DFT results

AlNbO$_4$ (P2/c) by DFT-PBEsol (remark: doubtful) -> harmonic average of the effective mass of holes over crystal directions 2.069 m_e
SrIn$_2$O$_4$ (Pnma), -1.6% (001) biaxial strain by DFT-PBEsol -> calculated E$_g$^dir 2.099 eV [experiment: unstrained SrIn2O4 (tunnel structure, Pnma): band gap = 3.6 eV]